First-principles data

Task: estimate the r2SCAN+D3(BJ) result for substitutional germanium on the nitrogen site (next to 1 C) in CuC$_{2}$N$_{3}$ (copper(I) dicyanamide) (Cmcm, #63) (substitution level 1/24).
Answer: unit-cell parameter a 3.393 angstrom, lattice constant b 6.009 angstrom, length of lattice vector c 15.77 angstrom, mean nearest-neighbor distance d$_{NN}$ of the dopant site 1.782 angstrom and change in cell volume per atom 4.335 %

Q: What does GGA-PBEsol give for TaV$_{5}$ (P2/m, #10)?
A: The unit-cell parameter a is 4.302 angstrom, the lattice constant b is 3.014 angstrom, the length of lattice vector c is 6.729 angstrom, the theoretical density is 8.741 g/cm^3, the average nearest-neighbor distance is 2.531 angstrom and the mean nearest-neighbour (NN) distance of tantalum for a coordination number of 14 is 2.825 angstrom.

Task: estimate the r²SCAN result for substitutional lead on the aluminum site in SrAl$_{2}$P$_{2}$ (P6$_{3}$/mmc, #194) (substitution level 1/12).
Answer: unit-cell parameter a 3.927 angstrom, length of lattice vector c 17.35 angstrom, average distance from the impurity site to the 4 nearest atoms 2.719 angstrom and change in cell volume per atom 1.754 %

Q: What does r2SCAN+D3(BJ) give for HfZr$_{4}$Se$_{7}$Te$_{3}$ (P3m1, #156)?
A: The unit-cell parameter a is 3.829 angstrom and the length of lattice vector c is 31.96 angstrom.